SnZn2SiN4 (I-4), negative charge carriers (e⁻) / HSE06 with spin–orbit coupling / Seebeck coefficient (1e+18 cm⁻³ doping, 600 K) -400 μV K⁻¹ / Seebeck coefficient (1e+19 cm⁻³ doping, 600 K) -210 μV K⁻¹ / Seebeck coefficient (1e+20 cm⁻³ doping, 600 K) -70 μV K⁻¹
Ca3WO6 (tricalcium tungstate) (R-3) / DFT (r2SCAN) / Ca-projected mean phonon frequency 238 1/cm / W-projected mean phonon frequency 186 1/cm / O-projected mean phonon frequency 429 1/cm
SnAs4Se7 (P-3m1), holes / HSE06 with spin–orbit coupling / Seebeck coefficient (1e+18 cm⁻³ doping, 900 K) -96 μV K⁻¹ / Seebeck coefficient (1e+19 cm⁻³ doping, 900 K) 112 μV K⁻¹ / Seebeck coefficient (1e+20 cm⁻³ doping, 900 K) 243 μV K⁻¹ / Seebeck coefficient (1e+21 cm⁻³ doping, 900 K) 102 μV K⁻¹
HfY2S5 (Pnma), at T = 600 K / DFT (r2SCAN) / κ_ph 1.8 W m⁻¹ K⁻¹ / k_L (no isotope scattering) 1.8 W m⁻¹ K⁻¹ / lattice thermal conductivity of a polycrystal with 100 nm grains 1.4 W m⁻¹ K⁻¹ / phononic thermal diffusivity 0.89 mm²/s / C_V/V 2.00 MJ/(m³ K) / anharmonic phonon linewidth as a percentage of phonon frequency (weighted by heat capacity) 3.7